First-principles data

compound	symmetry	case	observed	method	remark	result
CaBSi	P-6m2	(11-20) surface, 8.8 Å film	-	HISS	doubtful	N(E) within ~0.2 eV of EF 0.283 states/eV per atom
B5P2AsSb2	C2	-	-	HISS	-	computed E_gap 1.99 eV
SrBa3 (001)	Cmcm	6.8 Å film	-	r2SCAN	-	mean nearest-neighbour distance 4.148 Å; height difference between the highest and lowest nuclei in the film 3.535 Å; shortest interatomic distance d_min 4.127 Å
tin diselenide	R-3m	sheet, 2 layers	bulk SnSe2 (CdI2 type, P-3m1): band gap 0.97 eV (single crystal, 300 K, indirect, forbidden transitions, optical absorption edge)	HSE06+D3	-	computed E_gap 1.36 eV
UCu2As2	P-3m1	-	-	rVV10	-	N(E) within ~0.2 eV of EF 0.605 states/eV per atom; DOS spin polarization near EF 98.37 %; highest spin magnetic moment among all atomic sites 1.858 μB
Sn3Ba2O8 (110)	C2/m	5.7 Å film	-	HSE06	-	mean nearest-neighbour distance 2.101 Å; height difference between the highest and lowest nuclei in the film 3.946 Å; shortest interatomic distance d_min 1.924 Å
Ir3Fe	Pm-3m	substitutional magnesium impurity at the iron site, 1 in 8	-	SCAN+rVV10	doubtful	total magnetization of the cell 23.09 μB
Fe5Ge3	Im-3m	-	Fe5Ge3 (B8_2, P63/mmc): ordered moment 1.3 μB (for Fe, 0 K, 2a site)	HSE06	-	N(E) within ~0.4 eV of EF 0.477 states/eV per atom; DOS spin polarization near EF -56.34 %; highest spin magnetic moment among all atomic sites 3.041 μB